Crystal; Symmetry; System; Functional; Result; measured
HfRu₂Sb₂; #139; -; MS-PBEl; density of states within about 0.2 eV of the Fermi level 0.451 states/eV per atom; -
Zr3Pd2Zn; P4mm; -; DFT-LDA; density of states within about 0.2 eV of the Fermi level 0.835 states/eV per atom; -
Ca₂MgPd₂; #71; biaxial ε∥ = +1.6%, (001) plane; r2SCAN+D3(BJ)-ATM; "density of states within about 0.2 eV of the Fermi level 0.402 states/eV per atom; energy relative to the unstrained cell 4.153 meV/atom; mean in-plane stress, positive in tension 1.846 GPa"; -
CaNiCuSi; #187; -; SCAN; density of states within about 0.2 eV of the Fermi level 0.432 states/eV per atom; -
NbSiP; #129; -; DFT (PBEsol); density of states within about 0.2 eV of the Fermi level 0.226 states/eV per atom; -
TaSi₂; #63; fixed HfSi₂ cell; SG4; density of states within about 0.2 eV of the Fermi level 0.460 states/eV per atom; -
NiB; #63; [010]–[100] shear strain: +4.5%; DFT (PBEsol); "density of states within about 0.2 eV of the Fermi level 0.289 states/eV per atom; mean Fermi velocity 4.549 10⁵ m/s; energy relative to the unstrained cell 6.912 meV/atom; shear stress 6.290 GPa"; -
Zr₄FeNi; #123; -; DFT-LDA; "density of states within about 0.2 eV of the Fermi level 1.179 states/eV per atom; spin polarisation near the Fermi level 0.46 %; largest spin moment on one atom 0.343 μB"; -
TaTiNbAu; P4mm; -; DFT (PBEsol); "density of states within about 0.2 eV of the Fermi level 0.910 states/eV per atom; mean Fermi velocity 3.540 10⁵ m/s; shear modulus (Hill average) 56.72 GPa; Young's modulus (Hill average) 153.7 GPa; elastic constant C11 232.5 GPa; elastic constant C12 163.9 GPa"; -
Mo₂RhCu; #47; fixed Mo₂RhPt cell; DFT-LDA; "density of states within about 0.2 eV of the Fermi level 0.713 states/eV per atom; mean Fermi velocity 4.268 10⁵ m/s"; -
Ru4GeSi; P4/mmm; -; DFT (PBEsol); density of states within about 0.2 eV of the Fermi level 1.282 states/eV per atom; -
Ti₄IrAu; #123; fixed Ti₄IrCu cell; DFT-LDA; density of states within about 0.2 eV of the Fermi level 0.495 states/eV per atom; -
ordered RhZn₀.₅Mg₀.₅; #123; -; r2SCAN meta-GGA; "density of states within about 0.2 eV of the Fermi level 0.573 states/eV per atom; mean Fermi velocity 5.570 10⁵ m/s; Drude plasma energy (mean over directions) 6.734 eV; Drude plasma energy (in the basal plane) 6.978 eV; Drude plasma energy (along c) 6.215 eV; resistivity times mean free path, ρλ (mean over directions) 8.004 10⁻¹⁶ Ω m²"; -
Ba₂TiTaO₆; #225; -; r2SCAN+rVV10; density of states within about 0.2 eV of the Fermi level 0.228 states/eV per atom; -
V₆Al₂C; #71; -; DFT (PBEsol); "density of states within about 0.2 eV of the Fermi level 0.700 states/eV per atom; shear modulus (Hill average) 84.01 GPa; Young's modulus (Hill average) 220.4 GPa; Poisson's ratio (Hill average) 0.312; longitudinal speed of sound in a polycrystal 7.540 km/s; transverse speed of sound in a polycrystal 3.942 km/s"; -
Sr₂BaIn; #99; -; r2SCAN+SOC; "density of states within about 0.2 eV of the Fermi level 0.749 states/eV per atom; mean Fermi velocity 3.347 10⁵ m/s"; -
Nb2MnVPt4; Cmmm; -; HSE06 hybrid DFT; "density of states within about 0.2 eV of the Fermi level 0.403 states/eV per atom; spin polarisation near the Fermi level -19.59 %; largest spin moment on one atom 4.146 μB"; -
Si3C; P-4m2; +1.6% biaxial strain in the (001) plane, other dimensions held; GFN1-xTB (tight binding); "density of states within about 0.2 eV of the Fermi level 0.135 states/eV per atom; energy relative to the unstrained cell 7.189 meV/atom; mean in-plane stress, positive in tension 4.386 GPa"; -
Zr₃Te; #123; -; AM05+SOC; density of states within about 0.2 eV of the Fermi level 1.399 states/eV per atom; -
Heusler MnCo₂Si; #225; -; r2SCAN meta-GGA; "density of states within about 0.2 eV of the Fermi level 0.279 states/eV per atom; mean Fermi velocity 5.636 10⁵ m/s; spin polarisation near the Fermi level 99.04 %; largest spin moment on one atom 3.149 μB"; ordered moment 3.57 μB (Heusler, for Mn)
fcc Cu; -; -; HSE06 hybrid DFT; "density of states within about 0.2 eV of the Fermi level 0.224 states/eV per atom; mean Fermi velocity 14.52 10⁵ m/s"; -
Y3GaN; Pm-3m; -; r2SCAN+SOC; density of states within about 0.2 eV of the Fermi level 0.367 states/eV per atom; -
AgPd; P3m1; -; DFT-LDA; "density of states within about 0.2 eV of the Fermi level 0.721 states/eV per atom; mean Fermi velocity 4.432 10⁵ m/s"; -
CoRh2Zn; P4/mmm; -; DFT (PBEsol); "density of states within about 0.2 eV of the Fermi level 1.275 states/eV per atom; mean Fermi velocity 2.410 10⁵ m/s; spin polarisation near the Fermi level -32.86 %; shear modulus (Hill average) 64.59 GPa; Young's modulus (Hill average) 175.7 GPa; largest spin moment on one atom 2.031 μB"; -
Ca2Rh3Ni; R-3m; +2% uniaxial strain along [1-100], other dimensions held; r2SCAN meta-GGA; "density of states within about 0.2 eV of the Fermi level 0.830 states/eV per atom; energy relative to the unstrained cell 4.222 meV/atom; uniaxial stress, positive in tension 3.939 GPa"; -
CoNi3In4; Im-3m; -; DFT-LDA; "density of states within about 0.2 eV of the Fermi level 0.717 states/eV per atom; spin polarisation near the Fermi level -13.96 %; largest spin moment on one atom 0.244 μB"; -
ordered Hf₂In₀.₅Ga₀.₅; #12; fixed Ti₄InGa cell; DFT (PBEsol); density of states within about 0.2 eV of the Fermi level 0.539 states/eV per atom; -
TiP-type ZrAs; P63/mmc; +5.4% shear strain between [11-20] and [0001]; SCAN+rVV10; "density of states within about 0.2 eV of the Fermi level 0.306 states/eV per atom; energy relative to the unstrained cell 21.68 meV/atom; shear stress 6.334 GPa"; -
Ga₃AlN₃P; #156; -; MN15-L; density of states within about 0.2 eV of the Fermi level 0.040 states/eV per atom; -
Ni₃Sn; #139; -; r2SCAN+rVV10; "density of states within about 0.2 eV of the Fermi level 0.604 states/eV per atom; mean Fermi velocity 4.172 10⁵ m/s; Drude plasma energy (mean over directions) 5.192 eV; Drude plasma energy (in the basal plane) 4.413 eV; Drude plasma energy (along c) 6.476 eV; resistivity times mean free path, ρλ (mean over directions) 9.307 10⁻¹⁶ Ω m²"; -
V₃B₄; #71; -; HSE06 hybrid DFT; density of states within about 0.2 eV of the Fermi level 0.291 states/eV per atom; -
B1 NbC; -; -; rev-vdW-DF2; "density of states within about 0.2 eV of the Fermi level 0.371 states/eV per atom; mean Fermi velocity 8.008 10⁵ m/s"; -